Calculated properties

Rb2CdGe (Cmcm), Si substituting for Ge, 1 in 8 / r2SCAN / substitutional energy: 0.5 eV
rhombohedral Ge₃Te₄ (R3̄m, No. 166), Co_Ge (site 1 of 2), 1 out of 12 / LDA (remark: doubtful: it includes the strain energy of another functional's geometry) / substitutional energy: -0.3 eV
Ti3Sn (Pm-3m), As substituting for Ti, 1 in 24 / PBEsol / substitutional energy: -0.9 eV
cubic Cr₃Ge (chromium germanide) (Pm3̄n, No. 223), Mn_Ge, 1 out of 8 / SevenNet-l3i5 (machine-learned potential) / substitutional energy: 0.6 eV
trigonal TiPtS₄ (titanium platinum sulfide) (P3̄m1, No. 164), In_Ti, 1 out of 4 / rev-vdW-DF2 / substitutional energy: 3.5 eV
AlB2-type titanium diboride, P_B, 1 out of 16 / PET-OMat-S (machine-learned potential) / substitutional energy: 2.2 eV
Cd3ZnS2Te2 (Pm), P substituting for S (next to 4 Cd), 1 in 8 / PBEsol / substitutional energy: 1.9 eV
Ni3C (R-3c), S substituting for C, 1 in 8 / LDA (remark: doubtful: it includes the strain energy of another functional's geometry) / substitutional energy: 0.0 eV
rhombohedral MgZn₂WO₆ (magnesium zinc tungsten oxide) (R3, No. 146), Al_Zn (3-fold site), 1 out of 8 / PBEsol / substitutional energy: -2.6 eV
Na2Ca2C3O9 (Amm2), Ge substituting for C (site 1 of 2), 1 in 6 / PET-OMat-S (machine-learned potential) / substitutional energy: 1.6 eV
triclinic Pb₄S₂SeTe (P1̄, No. 2), As_Te, 1 out of 4 / r²SCAN+SOC (remark: doubtful: it includes the strain energy of another functional's geometry) / substitutional energy: 1.2 eV
rhombohedral V₃RuNi₃Si₅ (vanadium ruthenium nickel silicide) (R3m, No. 160), Ta_V (site 2 of 3), 1 out of 9 / r2SCAN / substitutional energy: 0.0 eV